Calculated properties

tetragonal MgW4Ir5 intermetallic (space group P4/mmm), Cr at the W position (Cr_W) (site 1 of 2), substituted fraction x = 1/16 by r2SCAN meta-GGA => lattice constant a 2.789 Å, lattice constant c 19.08 Å, mean distance from the doped site to its 12 nearest neighbours 2.722 Å, change in volume per atom -0.447 %
tetragonal La2Cu3AuAs4 (lanthanum copper gold arsenide) (space group P-4m2) by GGA-PBEsol => lattice constant a 4.382 Å, lattice constant c 9.706 Å
monoclinic Mg7CuSi4 (magnesium copper silicide) (space group Cm), dopant pair: middle by r2SCAN meta-GGA => lattice constant a 13.75 Å, lattice constant b 8.273 Å, lattice constant c 10.68 Å, shortest distance between the two Cu atoms 2.553 Å
orthorhombic ScTeS (space group Cmcm) by r2SCAN meta-GGA => lattice constant a 3.978 Å, lattice constant b 14.54 Å, lattice constant c 5.278 Å
orthorhombic CuHg2InS4 (copper mercury indium sulfide) (space group Pmn21), Si at the In position (Si_In), substituted fraction x = 1/4 by r2SCAN meta-GGA => lattice constant a 7.923 Å, lattice constant b 7.058 Å, lattice constant c 6.651 Å, mean distance from the doped site to its 4 nearest neighbours 2.170 Å, change in volume per atom -1.202 %
orthorhombic GaAlSb2 (gallium aluminum antimonide) (space group Pca21) by r2SCAN meta-GGA => lattice constant a 7.538 Å, lattice constant b 7.539 Å, lattice constant c 7.532 Å
quadruple perovskite CaCu3Mn4O12 (space group Im-3), Sb at the Mn position (Sb_Mn), substituted fraction x = 1/8 by r2SCAN meta-GGA => lattice constant a 7.283 Å, mean distance from the doped site to its 6 nearest neighbours 1.971 Å, change in volume per atom 2.843 %
Zr2ZnIn (space group P4/mmm) by r2SCAN meta-GGA => lattice constant a 3.081 Å, lattice constant c 8.464 Å